* triclinic TaNbAs<sub>2</sub>P<sub>2</sub> in P1: rev-vdW-DF2 (remark: doubtful: it includes the strain energy of another functional's geometry) mixing enthalpy with respect to Cm TaNbAs<sub>4</sub> and Cm TaNbP<sub>4</sub> 20.95 meV atom⁻¹